{"formula": "Heusler MnFe2Al", "sg": "#225", "xc": "DFT (r2SCAN)", "remark": "not the ground state; doubtful", "density of states within about 0.2 eV of the Fermi level [states/eV per atom]": 1.116, "spin polarisation near the Fermi level [%]": -34.85}
{"formula": "Ta2ZnSi", "sg": "#47", "xc": "DFT-PBE", "remark": "without LO-TO splitting", "highest zone-center phonon frequency [cm⁻¹]": 320}
{"formula": "FeCo2NiB4", "sg": "Pm", "xc": "DFT-PBEsol", "lattice constant a [Å]": 3.906, "lattice constant b [Å]": 3.049, "lattice constant c [Å]": 5.107, "density [g/cm³]": 7.525, "mean distance to the nearest neighbour [Å]": 1.949, "β of the conventional cell [°]": 90.96}
{"formula": "Cs2S", "case": "sheet", "xc": "DFT-PBEsol", "mean distance to the nearest neighbour [Å]": 3.342, "height between the outermost atoms [Å]": 3.018, "lattice constant a [Å]": 5.165, "mean distance from the S site to its 6 nearest neighbours [Å]": 3.342}
{"formula": "Ge4SSeTe2", "sg": "Pm", "xc": "rev-vdW-DF2", "mean electron effective mass [electron masses]": 0.33}
{"formula": "In2GeSiO7", "sg": "#8", "xc": "mBJ", "remark": "doubtful", "hole mass (harmonic mean over directions) [m_e]": 2.551}
{"formula": "NaAlSi", "sg": "#129", "case": "+1.5% uniaxial strain along [001]", "xc": "DFT-PBEsol", "density of states within about 0.2 eV of the Fermi level [states/eV per atom]": 0.146}
{"formula": "ZrTiSe4", "case": "sheet, +2% biaxial strain in its plane", "xc": "PET-OMAD-S (machine-learned potential)", "energy relative to the unstrained cell [meV/atom]": 6.021, "mean in-plane stress, positive in tension [N/m]": 1.240}
{"formula": "AlB3N4", "sg": "#187", "case": "at 2 GPa", "xc": "PBE0", "calculated smallest direct gap [eV]": 5.700}
{"formula": "ZrMoSiGe", "sg": "#25", "case": "on the lattice of ZrTiSiGe", "xc": "BLYP", "density of states within about 0.2 eV of the Fermi level [states/eV per atom]": 0.893}
{"formula": "Cu2Al2SbPCl2", "sg": "#5", "case": "+1.6% biaxial strain in the (100) plane, other dimensions held", "xc": "DFT-PBE", "energy relative to the unstrained cell [meV/atom]": 3.633, "mean in-plane stress, positive in tension [GPa]": 1.473}
{"formula": "lanthanum oxychloride", "sg": "#129", "xc": "PBE+D3(BJ)", "mean electronic relative permittivity": 4.379, "long-wavelength refractive index (mean over directions)": 2.092, "birefringence (extraordinary less ordinary index)": -0.052}